According to optB88-vdW on rev-vdW-DF2 geometries, an ordered monolayer of the phosphonic acid C12H24F3O3P (R-PO(OH)2 → RPO3H* + ½ H2, R = 12,12,12-trifluorododecyl) on pristine Cu(111) (3.04 molecules per square nanometre, with 1 in the computational cell) (remark: not checked against measurements; noisy by about 0.05 eV) has a bare-substrate work function of 5.10 eV.
According to DFT (r2SCAN), an O atom (bonded to 3 In; 2.65 Å from the defect) at interstitial H (charge +1; as a hydroxyl; nearest metals In at 2.6 Å, In at 2.6 Å, In at 2.7 Å, In at 3.1 Å and In at 3.3 Å) in am-In$_{2}$O$_{3}$ (remark: such values missed their lab check; a learned potential made the glass) has a nuclear quadrupole coupling constant C_Q of ¹⁷O of 4.96 MHz and an EFG asymmetry parameter η of 0.69.
According to PBE0-D3(BJ)//ωB97X-D3(BJ), the gas-phase dissociative electron attachment e⁻ + ZrCl(NMe2)2 → ZrCl(NMe2)⁻ + NMe2 (remark: not checked against measurements) has a thermochemical onset at 0 K of 3.20 eV.
According to r²SCAN on HSE06 geometries, the point defect Fe$_\text{i}$ in baddeleyite-type hafnium dioxide (charge 0, spin 1, about C1 symmetry, nucleus: Fe with 3 O at 1.96 to 2.04 Å and 4 Hf at 2.55 to 2.75 Å, part of the defect and with the most spin) has a spin-up minus spin-down electron count in the atom's Voronoi cell of 2.403 electrons.
According to optB88-vdW//rev-vdW-DF2, CO on Ni/Si-terminated NiSi(111) in the presence of preadsorbed silicon (13.0 × 10¹⁴ atoms/cm²) (slab cell with a surface area of 1.16 nm²) (remark: the same calculation in rev-vdW-DF2 missed its lab check on clean surfaces) has an adsorption energy E$_{ads}$ (negative = bound) of -0.29 eV and a change in E$_{ads}$ with respect to the pristine surface (positive = less strongly bound) of 0.69 eV.
According to harmonic transition-state theory on RPBE//rev-vdW-DF2, the dissociation step *RhCl(PF3)2 → *RhCl(PF3) + *PF3 on H/Rh(111) with 5.1 H atoms per nm² already on the surface (simulation cell of 1.57 nm² in the surface plane) (remark: it may split as it lands; may be too fast, as any rise to the separated fragments isn't counted) has a log10 of the forward rate constant in s⁻¹ at 200 °C of 10.1, a log10 of the forward rate constant in s⁻¹ at 300 °C of 10.6 and a log10 of the forward rate constant in s⁻¹ at 400 °C of 10.9.
According to PBEsol ΔSCF on r²SCAN+rVV10 geometries, a Cl atom (bonded to Si of the surface) of reacted SiH2Cl2 (split into ClH2Si (on Si) and Cl (on Si)) on clean (100) surface of silicon with p(2×2) ordering of buckled dimers (at a coverage of 0.85/nm²) (remark: not checked against measurements; other products may be lower) has a Cl 2p3/2 binding energy shift relative to Cl bonded to Si in gas-phase SiH$_{2}$Cl$_{2}$ of -2.46 eV.
According to RPBE//rev-vdW-DF2, the splitting of an adsorbed NCCN molecule into 2 CN adspecies on Mo(321) (remark: the top lies below the separated reactants or products) has an intrinsic activation energy of the surface step, from the adsorbed reactant of -0.01 eV.
According to r²SCAN-D4/SMD//B3LYP-D4 with no outer waters, the aqueous equilibrium [Cd(H2O)7]²⁺ + C2H4O7P2⁴⁻ ⇌ [Cd(C2H4O7P2)(H2O)4]²⁻ + 3 H2O (ligand, in any protonation state: 1-hydroxyethane-1,1-diphosphonate) (remark: the same calculation in ωB97M-V/SMD missed its lab check; the method's mean absolute error on like measurements is 8.8 log units) has a decadic logarithm of the complexation constant at 25 °C of 27.9.
According to HSE06 ΔSCF on r²SCAN+rVV10 geometries, a Hf atom (in Cl3Hf; bonded to 3 Cl, and to 2 O of the surface) of the adsorbed product of the step O-H* + HfCl4 → O-HfCl3* + HCl on Ge(100)(2×1) with 0.5 ML OH and 0.5 ML H paired on each dimer, with OH confined to one side of the row (at a coverage of 0.78/nm²) (remark: its lab check passed, but had no case like this; its calibration, in a metal, may not carry over; the product may have lower forms; less sure, as electrons probably drifted into a level that the hole pulls down; less sure for a transition metal in a compound) has a Hf 4f7/2 BE (vs. E$_{vac}$ of the adsorbate-free surface, one-point calibration to experiment) of 21.41 eV.
At the DFT (r2SCAN) level, a Ga atom (bonded to 5 O; 3.72 Å from the defect) at interstitial H (charge -1; as H on metal; nearest metals Zn at 1.6 Å, Zn at 1.7 Å, In at 2.3 Å, Ga at 3.3 Å and Zn at 3.5 Å) in amorphous InGaZnO4 of low density (5.53 g/cm³) (remark: such values missed their lab check; a learned potential made the glass; usually not the lowest form at this charge) shows a NQCC C_Q for Ga-71 of -19.3 MHz and an EFG asymmetry parameter η of 0.62.
According to RPBE ΔSCF on r²SCAN+rVV10 geometries, a C atom (bonded to 3 H and N; one of 2 alike) of intact adsorbed 1,3-dimethylimidazol-2-ylidene on Ru(0001)-(2×2) with 0.25 ML of O in hcp sites (at a coverage of 0.99/nm²) (remark: its lab check passed, but had no case like this; a bond of the surface opens) has a C 1s core-level binding energy relative to E$_{F}$ (calibrated against one experimental peak) of 286.18 eV.
At the PBEsol on HSE06 geometries level, O on N's site next to P on Si's site in beta-Si3N4 in P63/m (charge -1, spin 1/2, on the N site with 3 Si at a mean 1.73 Å, about C1 symmetry, nucleus: Si with 4 N at 1.73 to 1.75 Å, 2.88 Å from the atom with the most spin) (remark: this charge is never the stable one) shows a spin-up minus spin-down electron count in the atom's Voronoi cell of 0.019 electrons.
At the ωB97M-V//r²SCAN+rVV10 level, the reaction O-H* + Hf(NMe2)4 → O-Hf(NMe2)3* + HNMe2 (Hf(NMe2)4 = tetrakis(dimethylamido)hafnium) at a full inhibitor layer of acetic acid (bound by AcOH + OH* → C2H3O2* + H2O; 4.5 per nm²), less one molecule per cell, on hydroxylated monoclinic ZrO2(-111), with 4.5 bridging OH per nm² (1.33 nm² cell) (remark: not checked against measurements; from a constrained structure, not a true saddle) shows a TS energy relative to separated reactants of -1.28 eV and a ΔE‡ shift of the TS level by the inhibitor (inhibited − uninhibited, best site on each) of 1.36 eV.
According to r²SCAN with semicore states, a Zn atom (bonded to 4 O at 1.89 to 2.13 Å) (the higher in coupling of 2 such) in gallium zinc oxide (amorphous, 1 Ga per 5 Zn) (non-defective cell, melt-quench realization 1) (remark: such values missed their lab check; a learned potential made the glass) has a ⁶⁷Zn quadrupole coupling constant (C_Q) of 36.2 MHz.
At the hybrid DFT (HSE06) level, cation-codoped polar orthorhombic Hf$_{0.5}$Zr$_{0.5}$O$_{2}$ containing Ge (6.25% of cation sites) and Ti (6.25% of cation sites) (0 GPa, Hf$_{14}$Zr$_{14}$Ge$_{2}$Ti$_{2}$O$_{64}$ quasirandom supercell, single configuration) (remark: not checked against measurements; the polar phase is strongly distorted; uncertain, as one strain is very soft) shows a VRH bulk modulus of 127 GPa and a G$_{H}$ of 62 GPa.
According to ωB97M-V/SMD//B3LYP-D4, the second transition state in the aqueous cleavage of the Si-H bond of Si(OSiH3)(SiH3)2-H (a cluster model of silicon's native oxide) by OH⁻ (3 further explicit waters, etchant at 1 mol/L, associative path; at this point: Si-H breaks and 2 H transfers) has a Si-H Wiberg bond order (bond to the leaving group) of 0.15, a q$_{IAO}$(central Si) of 1.01 e and an IAO-derived partial atomic charge on the H being displaced of -0.36 e.
At the HSE06 ΔSCF on r²SCAN+rVV10 geometries level, a C atom (bonded to H, C and N; 2.2 Å above the adsorbate-free surface's top heavy atom) of intact adsorbed imidazole on OH-terminated amorphous Al$_{2}$O$_{3}$ (7.2 OH nm⁻²) (at a coverage of 0.90/nm²) (remark: not checked against measurements; one small patch, and a learned potential made the glass; the surface is metastable, as it has a lower form) shows a core-level C 1s binding-energy shift (relative to C bonded to H, C and N in gaseous imidazole, 1.37 and 1.37 Å from its heavy neighbours) of 0.65 eV.
According to ωB97M(2)//PBE0-D3(BJ), the gas-phase reaction Si(CH3)3(OCH(CH2N(CH3)2)(CH3)) → CH3N(CH3)CH2C(CH3)O + SiH(CH3)3 (remark: not checked against measurements) has a ΔH_298K of reaction of 159.4 kJ mol⁻¹.
According to ωB97M-V//ωB97X-D3(BJ), the gas-phase dissociative electron attachment e⁻ + AlMe3 → AlMe2 + CH3⁻ (remark: not checked against measurements) has a thermochemical onset at 0 K of 3.58 eV.
At the HSE06//r²SCAN+rVV10 level, the surface formed by adsorbing HF on bare AlN(10$\bar{1}$0) at an areal density of 2.2 nm⁻² (0.93 nm² slab cell) shows a surface-modification-induced change in vacuum level relative to the electrostatic potential at the slab center of 0.87 eV.
According to r²SCAN-D4//ωB97X-D3(BJ), gaseous B(SiH3) (name: (silyl)boron) (remark: not checked against measurements) has a VDE (anion) of 1.25 eV.
According to a collision-limit estimate on ωB97M(2)//PBE0-D3(BJ), the gas-phase reaction TaCl3(OiPr)2 → TaCl2(OiPr)2 + Cl (remark: not checked against measurements) has an upper bound on log10(k∞/s⁻¹) at 200 °C of -27.7, an upper bound on log10(k∞/s⁻¹) at 300 °C of -19.8 and an upper bound on log10(k∞/s⁻¹) at 400 °C of -14.2.
At the r²SCAN+rVV10 level, the short-circuited Mo(110)/Pca2_1-HfO$_{2}$(001)/Mo(110) heterostructure (8 cation planes thick, bcc Mo strained to fit the film, abrupt single-domain model, polarization counted from cubic fluorite, at the interface that the polarization points toward) (remark: not checked against measurements) shows an interplanar distance from the film's interfacial cation layer to the nearest electrode plane of 2.58 angstrom, a corrugation of the electrode plane nearest the film of 0.38 angstrom, a Q$_{Bader}$/A of the electrode's nearer half of -0.24 e/nm², an average net Bader charge of the outermost O in the film of -1.26 e and a maximum protrusion of film oxygen beyond the film's outermost cations of 0.85 angstrom.
According to hybrid DFT (HSE06), a nearest-neighbor As$_\text{Si}$–V$_\text{C}$ pair in 4H-carborundum (4H polytype, charge +2, spin 1/2, on the hexagonal site of C and the hexagonal site of Si, about C3v symmetry, nucleus: C with 4 Si at 1.84 to 1.91 Å, 4.74 Å from the atom with the most spin, mean of 3 alike) has an A$_{iso}$(¹³C) of 9.87 MHz, an anisotropic ¹³C HFC A$_{aniso}$ (A∥ = A$_{iso}$ + 2A_aniso) of 3.27 MHz, a spin-up minus spin-down electron count in the atom's Voronoi cell of 0.032 electrons, a spin-up minus spin-down s occupation in the atom's PAW sphere of 0.002 electrons and a p-projected spin magnetization within the atom's PAW sphere of 0.015 electrons.
At the r²SCAN+rVV10 level, the reaction MoOF4 → MoOF3* + F* at a full inhibitor layer of (dimethylamino)trimethylsilane (bound by SiMe3(NMe2) + H* → SiC3H9* + C2H7N; 2.8 per nm²) on amorphous SiO$_{2}$ surface with an OH density of 4.1 nm⁻² (in-plane cell area 1.45 nm²) (remark: not checked against measurements; an unconfirmed saddle; one patch of a glass that a learned potential made; the slab has a lower form) shows a TS energy relative to separated reactants of 0.43 eV, an activation barrier from the adsorbed state of 0.94 eV and a ΔE‡ shift of the TS level by the inhibitor (inhibited − uninhibited, best site on each) of 0.68 eV.
According to DFT (r2SCAN), an O atom (neighbours Zn at 1.94 Å (which has 4 O), Zn at 1.95 Å (4 O), In at 2.19 Å (6 O), In at 2.23 Å (6 O); 4.45 Å from the defect) at interstitial H (charge 0; as H on metal; nearest metals Zn at 1.7 Å, In at 1.8 Å, Zn at 2.7 Å, Ga at 3.3 Å and In at 3.4 Å) in amorphous In-Ga-Zn-O (In:Ga:Zn = 1:1:2) (remark: a learned potential made the glass; the structure isn't a minimum in HSE06; this form is never the stable one in HSE06) has a s-like net spin within the atom's PAW radius of 0.002 electrons and a p-projected spin density integrated over the atomic PAW sphere of 0.101 electrons.
According to r²SCAN+rVV10, the reaction Si-N + H2O → Si-OH + H-N of one molecule with one Si-N bond in hydrogenated silicon nitride glass (SiN:H, H atomic fraction 20%) represented by Si$_{44}$N$_{62}$H$_{26}$ (one typical bond, r = 1.8 Å, θ(Si–N–Si) = 113°/140° to it, nearest neighbors of attacked Si: 4 N, of leaving N: 3 Si) (remark: not checked against measurements; the glass is a bond-switching model; includes a lasting rearrangement of the glass) has an energy of the unreacted molecule adjacent to the bond vs. the isolated molecule and guest-free glass of -0.32 eV.
According to TASK, a Ga dangling bond (backed by three N) with added O near the interface of SiO2 on the polar faces of GaN (depth 0.6 Å in the GaN, Ga-polar (0001) face against SiO$_{2}$, interface 1) (remark: one site in one model; a lower structure may be missing; the passivant also bonds to other atoms; a nearby site is lower; a lower state of another sort isn't counted; the same calculation in HSE06 missed its lab check) has a (+1/-1) charge transition level above the VBM of GaN of 0.22 eV.
According to ωB97M-V//r²SCAN+rVV10, the etch step (*Ge)2(*GeF)SiF + F2(g) → (*Ge)2SiF2 + *GeF2 (F2 breaking the Si-Ge dimer bond) on Si0.5Ge0.5(100)-(2×1), with one F on each dimer atom (at a site where one Si atom starts bonded to F at 1.59, Ge at 2.38, Ge at 2.39, Ge at 2.46 Å, 1.22 nm² cell) (remark: not checked against measurements; one random arrangement of the alloy) has an energy change from the separated reactants to the product of -7.79 eV.
According to DFT (r2SCAN), an O atom (bonded to 3 In at 2.11 to 2.19 Å) in amorphous In-Ga-Zn-O (In:Ga:Zn = 5:1:3) (non-defective cell, melt-quench realization 3) (remark: such values missed their lab check; a learned potential made the glass; the sign means little, as η is near 1) has a nuclear quadrupole coupling constant C_Q of ¹⁷O of -3.12 MHz and an EFG asymmetry parameter η of 0.98.
At the LAK on r²SCAN geometries level, an O atom (bonded to 2 In and 1 Zn at 1.95 to 2.13 Å) in amorphous In-Zn oxide (In:Zn = 5:1) (defect-free, quenched sample 2) (remark: such values missed their lab check; a learned potential made the glass) shows a nuclear quadrupole coupling constant C_Q of ¹⁷O of -3.37 MHz.